First-principles data

We ran r2SCAN meta-GGA on Y3Ni4P4 (yttrium nickel phosphide) (space group Immm) and found that its compression modulus is 142 GPa.
When yellow-phase cesium tin triiodide (space group Pnma) is calculated with r²SCAN+rVV10, the compression modulus is 16 GPa.
When LaY2Se3 (space group Immm) is calculated with r²SCAN+rVV10, the compression modulus is 83 GPa.
When GdCu2O4 (gadolinium copper oxide) (space group I41/a) is calculated with r2SCAN meta-GGA, the compression modulus is 172 GPa.
When the Ba-Zn-In-Sn compound BaZnIn2Sn (space group I4mm) is calculated with r2SCAN meta-GGA, the compression modulus is 44 GPa.
When the Zr-Ni-Cu-Zn compound ZrNiCuZn (space group F-43m) is calculated with r2SCAN meta-GGA, the compression modulus is 147 GPa.
We ran r²SCAN+rVV10 on C14H13PS (space group P21) and found that its compression modulus is 10 GPa.
When BiInSe2 (bismuth indium selenide) (space group R3m) is calculated with r²SCAN+rVV10, the compression modulus is 30 GPa.
When the Hf-Fe-Sn compound HfFe6Sn6 (space group P6/mmm) is calculated with r2SCAN meta-GGA, the compression modulus is 114 GPa.
We ran r2SCAN meta-GGA on Sr2AgCuO4 (strontium silver copper oxide) (space group P4/mmm) and found that its compression modulus is 112 GPa.
We ran r2SCAN meta-GGA on Pd3B (palladium boride) (space group Imm2) and found that its compression modulus is 172 GPa.
We ran r2SCAN meta-GGA on Ba3CrO6 (barium chromium oxide) (space group Cmc21) and found that its compression modulus is 37 GPa.
We ran r2SCAN meta-GGA on PrFe4P12 (space group Im-3) and found that its compression modulus is 165 GPa.
We ran r2SCAN meta-GGA on Cu4Mo5O17 (space group P-1) and found that its compression modulus is 86 GPa.
When Ta2CrMn3 (space group R-3m) is calculated with r2SCAN meta-GGA, the compression modulus is 162 GPa.
We ran r2SCAN meta-GGA on ErIr3B2 (erbium iridium boride) (space group P6/mmm) and found that its compression modulus is 269 GPa.